[r²SCAN+U] Fe7(P6TeO24)(PO4)6 (P1): energy above the convex hull = 141 meV atom⁻¹, crystallographic density D_x = 3.24 g/cm3, DFT+SOC formation energy = -1.892 eV atom⁻¹
[r²SCAN+U] MnSb4O6Cl2 (P212121): occupation n_2p per O atom = 5.1, occupied O 2p band center relative to the valence band maximum = -3.61 eV, occupation n_3p per Cl atom = 5.6, occupied Cl 3p band center relative to the valence band maximum = -2.11 eV